Simulation summary

monoclinic HfO₂ [P2₁/c, #14], interstitial copper, spin magnetic moments of 0 and 1 μB in charge states +1 and 0, respectively | DFT-r2SCAN (remark: one charge is never the lowest (negative U); this method missed its lab check) | transition level above valence band (+1/0) 4.15 eV | transition level below conduction band (+1/0) 0.43 eV
3C-SiC [F-43m], Cr on Si's site | DFT-HSE06 (remark: less sure for a partly filled d or f shell; this method missed its lab check) | transition level above valence band (+1/0) 0.15 eV | transition level below conduction band (+1/0) 2.08 eV; vs experiment: SiC (4H, P63mc): defect level below the conduction band = 0.18 eV (for Cr, donor), defect level below the conduction band = 0.74 eV (for Cr, donor, deeper level)